[r²SCAN+rVV10] Si2O3 (space group R32): mass per unit volume = 2.30 g cm⁻³, cohesive energy per atom = 6.24 eV per atom
[r2SCAN] D03 AlCu3, dilute solid solution of antimony: enthalpy of solution of Sb substituting for Al = 0.96 eV, enthalpy of solution of Sb substituting for Al at the solubility limit = 0.96 eV, volume change per Sb atom substituting for Al = 9.2 Å3, binding energy E_bind of the Sb–vacancy pair (Sb on the Al sublattice) = 0.30 eV
[r2SCAN] karrooite (MgTi2O5) (space group Cmcm): high-frequency dielectric constant ε∞ (r2SCAN) = 4.70
[r2SCAN] As2HfO5 (space group Pbcn), (111) facet: γ_surf = 0.44 J/m2
[HSE06] Ag3Ca2O6Sb (space group C2/m): net spin moment = 0.00 Bohr magnetons per atom
[r²SCAN+rVV10] C4Eu3Ir (space group C2/m): E_form = -0.34 eV per atom
[r²SCAN+rVV10] CoSbS (space group Pca21): modulus of rigidity = 96 GPa, tensile modulus = 229 GPa
[r2SCAN] PdRe4Ta2Ti3 (space group P4/mmm): volume per atom = 15.6 Å³ per atom
[r²SCAN+rVV10] InLiS5Zn3 (space group P1): modulus of rigidity = 27 GPa, tensile modulus = 70 GPa
[HSE06+D3] BS2SeW (space group R3m): calculated lowest direct bandgap = 2.28 eV, calculated band-gap energy (incl. SOC) = 1.30 eV, mass per unit volume = 6.95 g cm⁻³, signed distance to the hull of all other phases (positive above) = 33 meV per atom
[r2SCAN] Hf3O20Pb7 (space group P2/c), (110) facet: γ_surf = 1.14 J/m2
[r²SCAN+rVV10] La12GaSi5 (space group Immm): net spin moment = 0.00 Bohr magnetons per atom
[HSE06] AlCa2ClO3 (space group P4/nmm): calculated band gap = 5.67 eV
[r2SCAN] CuNbS3 (space group Pnma), neutral vacant Cu site: change in total cell magnetization due to one vacancy = 0.00 μ_B
[HSE06] CsNa2CuAg2Sb2 (space group C2/m): calculated band gap = 0.98 eV
[r2SCAN] OSeZr (space group P4/nmm): bulk modulus K = 149 GPa
[r2SCAN] C2Ca (space group I4/mmm): calculated lowest direct bandgap = 2.72 eV
[r2SCAN] RhSbTe (space group Pnma): mass per unit volume = 8.10 g cm⁻³, signed distance to the hull of all other phases (positive above) = 106 meV per atom, cohesive energy per atom = 3.87 eV per atom, N(EF) = 0.28 per eV per atom [experiment: RhSbTe (pyrite type): density 8.96 g/cm³ (298 K, X-ray density)]
[r2SCAN] Ge3Ni2Zn (space group P-4m2): E_form = -0.16 eV per atom
[r2SCAN] Nb6O (space group C2/m): bulk modulus K = 198 GPa
[r2SCAN] TiTeO5 (space group P21/c): mass per unit volume = 5.46 g cm⁻³, signed distance to the hull of all other phases (positive above) = 17 meV per atom, cohesive energy per atom = 4.96 eV per atom
[a search for hops corrected in HSE06 (with a learned potential, which alone relaxed some or all structures)] CaMgMnO4 (space group Pmc21), ion: Ca, by: vacancy, directions: 1 (remark: here with no correction for the supercell's size): Ca vacancy migration barrier along the lowest-energy path (HSE06) = 0.62 eV
[r2SCAN] B4CHg3NTi5 (space group P3m1): volume per atom = 12.2 Å³ per atom
[r2SCAN] MnSbTi (space group F-43m): site magnetic moment (max.) = 3.13 μ_B, net magnetization = 0.35 T, unsigned degree of spin polarisation at EF = 18 %
[HSE06] Hf7O16Pd (space group C2/c): calculated band-gap energy (incl. SOC) = 3.39 eV
[r2SCAN] AsHf2PdRhSn (space group R3m), (0001) facet (remark: may be polar): γ_surf = 1.77 J/m2
[r2SCAN] AuNb3 (space group P4/mmm): E_form = -0.09 eV per atom
[r2SCAN] C2SiTa3 (space group P63/mmc): bulk modulus K = 265 GPa
[r²SCAN+rVV10] C3F4 (space group Pbcn), (011) surface: γ_surf = 0.19 J/m2
[r2SCAN] Ca3Ni20As6 (space group Fm-3m): E_form = -0.21 eV per atom
[r2SCAN] AuB5Hf2MgNa (space group P-3m1): volume per atom = 12.6 Å³ per atom
[r2SCAN] Cs2S4Zn3 (space group Ibam), (001) facet: E_vac − E_VBM = 2.65 eV